Computed values

compound & space group & system & functional & surface energy σ [J m-2] \\
\hline
TiW4C5 & Amm2 & (031) surface & r²SCAN & 3.24 \\